Simulation summary

Within HSE, Ni₁₀PbSiAs₂ [I4/mmm] is found to have an E_f of -0.21 eV/atom.
a (112̄0)-oriented CuGeAsS surface [R3m] (3.8 Å slab) was studied in HSE12s, where its electron affinity χ equals 4.04 eV.
Neutral Cd on the La site (Cd_La) in LaPdCd [P31m] (27 atoms/cell) was studied in r²SCAN, where its avg. 1NN radial relaxation around the defect (+ outward, − inward) equals -0.041 Å and its greatest distance moved by any host atom equals 0.108 Å.
Within r2SCAN+rVV10, Cu₂CdSnSeTe₃ [Cm] (remark: doubtful: it includes the strain energy of another functional's geometry) is found to have an E_f of -0.28 eV/atom.
Measurements on undoped ZnSiP2 (chalcopyrite, I-42d) find a band gap of 2.07 eV. Within DD-r2SCANH, Ni substituting for Zn in chalcopyrite ZnSiP2 [I-42d] (1 in 8) is found to have a calculated widest band gap in the vicinity of the Fermi level of 0.511 eV, a calculated gap between the highest occupied and lowest unoccupied levels of 0.000 eV, a net spin magnetic moment per cell of 2 μ_B and a maximum local spin moment of 1.075 μ_B.
Within r²SCAN, Y₁₀Ga₃As₃ [P6̄2m] is found to have an E_f of -0.98 eV/atom.
Within optB88-vdW, Ti substituting for Nb (next to 4 Ge, 4 Nb, 4 Ni and 1 Si) in Nb2Ni2GeSi [P4mm] (1 in 8) is found to have a substitution energy E_sub of -0.42 eV.
Neutral Sb on the Ga site (Sb_Ga) (site 2 of 3) in ordered GaAs₀.₈Sb₀.₂ [I4̄m2] (30-atom cell, μ_i = μ_i(pure element)) was studied in HSE (remark: doubtful: it includes the strain energy of another functional's geometry), where its E_f equals 2.92 eV.